Computed values

Task: estimate the CCSD(T)//PBE0-D3(BJ) result for the gas-phase reaction FeCpCl(CO)2 → FeCpCl(CO) + CO (remark: a ground state's spin is unsure; a large T1 diagnostic).
Answer: bond dissociation enthalpy at 298 K 134.1 kJ/mol

Task: estimate the r²SCAN+rVV10 result for a freestanding (010)-oriented Hf0.5Zr0.5O2 thin film 3 cation layers thick, cut from the ferroelectric orthorhombic Pca2_1 phase (spontaneous polarization along c, Hf/Zr/Hf/Zr plane sequence, bare slab) (remark: not checked against measurements; it may have no barrier to the lower form; only metastable).
Answer: mean bond length of O bound to 2 cations (at the face with the higher vacuum level) 2.05 Å, mean Bader charge of O bound to 2 cations (at the face with the higher vacuum level) -1.28 e, mean bond length of O bound to 3 cations (at the face with the higher vacuum level) 2.12 Å and mean Bader charge of O bound to 3 cations (at the face with the higher vacuum level) -1.29 e

Q: What does r²SCAN-D4//PBE0-D3(BJ) give for the gas-phase reaction SnMe(NMe2)3 + H2O → Sn(NMe2)3(OH) + CH4 (remark: not checked against measurements; the barrier from the reactants' complex may be much higher)?
A: The activation enthalpy at 298 K (one step, from separated reactants) is 105.6 kJ/mol.

Task: estimate the r²SCAN+rVV10 result for the band of the antisymmetric deformation of SiH3 bonded to Ge (4 modes per cell) at the reacting site after the step Si2H6(g) → SiH3* + SiH3* (at neighbouring atoms of two dimers in one row (bare Ge and bare Ge)) on Si(001)-(2×1) surface terminated with hydrogen except at the reaction site (A_cell = 2.4 nm²) (remark: the product may have lower forms).
Answer: harmonic wavenumber (intensity-weighted mean) 935 cm-1 and harmonic wavenumber with D in place of H 670 cm-1

Q: What does a collision-limit estimate on ωB97M(2)//PBE0-D3(BJ) give for the gas-phase reaction FeCpI(CO)2 → FeCp(CO)2 + I (remark: not checked against measurements; far from the other functionals)?
A: The log10 of an upper bound on the high-pressure rate constant in s⁻¹ (200 °C) is -10.1, the log10 of an upper bound on the high-pressure rate constant in s⁻¹ (300 °C) is -5.3 and the log10 of an upper bound on the high-pressure rate constant in s⁻¹ (400 °C) is -2.0.

Q: What does LAK on r²SCAN geometries give for an O atom (bonded to 3 In at 2.14 to 2.21 Å) in amorphous In-Ga-Zn oxide (In:Ga:Zn = 5:1:6) (defect-free, quenched sample 2) (remark: such values missed their lab check; a learned potential made the glass)?
A: The quadrupole coupling C_Q of ¹⁷O is -1.03 MHz.

Q: What does hybrid DFT (HSE06) give for V_O + 2H near the interface of a-Al2O3 on bixbyite In2O3(001) (located in bixbyite-type In2O3 at a distance of 0.0 Å from interface 1) (remark: one site in one model; the passivant doesn't stay bonded at the defect; a nearby site is lower; a lower state of another sort isn't counted; its depth differs with its charge; not checked against measurements)?
A: The binding energy (positive if bound) relative to 2 free H atoms (Fermi level at the VBM of bixbyite In2O3) is 8.79 eV and the binding energy (positive if bound) relative to 2 free H atoms (Fermi level at mid-gap of bixbyite In2O3) is 6.19 eV.

Q: What does scalar-relativistic Hartree-Fock give for the isolated neutral S–Co diatomic system (lowest state found, E(AB) − E(A) − E(B)) (remark: not checked against measurements)?
A: The interaction energy (0.5 Å apart) is 840.6 eV, the interaction energy (0.6 Å apart) is 487.5 eV, the interaction energy (0.7 Å apart) is 280.8 eV, the interaction energy (0.8 Å apart) is 160.1 eV, the interaction energy (0.9 Å apart) is 95.68 eV and the interaction energy (1 Å apart) is 60.26 eV.

Q: What does r²SCAN + SOC + Boltzmann transport with a constant relaxation time give for NiAs-type scandium monotelluride (r2SCAN-optimized geometry) (remark: the same calculation in r2SCAN missed its lab check on Hall coefficients for a constant mean free path; without dispersion, so weakly bound layers or chains may lie too far apart; so anisotropic that a polycrystal's value can lie far from the mean)?
A: The ordinary weak-field Hall coefficient at 295 K (negative if electron-like) (field along a) is -1.53 ×10⁻¹⁰ m³/C, the ordinary weak-field Hall coefficient at 295 K (negative if electron-like) (field along c) is 8.91 ×10⁻¹⁰ m³/C and the ordinary weak-field Hall coefficient at 295 K (negative if electron-like) (averaged over directions) is 1.95 ×10⁻¹⁰ m³/C.

Q: What does HSE06 on r²SCAN geometries give for Se-doped InAs (F-43m, 6.6×10²⁰ cm⁻³, 3.7% of As sites substituted) (neutral dopant repeated periodically, cell clamped at the dopant-free r2SCAN+rVV10 lattice, SO coupling ignored) (remark: not checked against measurements; the sampled k-points may miss some valleys)?
A: The Fermi level above the conduction band edge (undoped host with as many electrons in jellium) is 1.402 eV.

Q: What does RPBE on r²SCAN geometries give for Ru on Ti's site in Ti5Si3 (space group P63/mcm) (the lowest of the inequivalent sites, rich limits set by the pure elements or spontaneous vacancies, ignoring other compounds) (remark: not checked against measurements)?
A: The solution energy (Ti-rich, Ru from bulk Ru) is -0.02 eV and the solution energy (Si-rich, Ru from bulk Ru) is -1.22 eV.

Task: estimate the optB88-vdW//rev-vdW-DF2 result for Si2Cl6(ads) → 2 SiCl3(ads) on IrSi(011) (Si termination, cell axes b < a < c) (remark: not checked against measurements).
Answer: reaction energy (each species adsorbed separately) -2.31 eV